When the Ti-Mo-Rh-Co compound TiMoRh3Co3 [P-4m2, #115] is calculated with DFT-PBEsol, the elastic constant C33 is 409.7 GPa, the elastic constant C44 is 180.1 GPa, the Poisson's ratio (Hill average) is 0.266, the longitudinal speed of sound in a polycrystal is 6.684 km/s, the transverse speed of sound in a polycrystal is 3.772 km/s and the elastic Debye temperature is 538.5 K. We ran DFT-PBEsol on Ga3AlP2Sb2 [P3m1, #156] (remark: without LO-TO splitting) and found that its highest zone-center phonon is 378 cm⁻¹.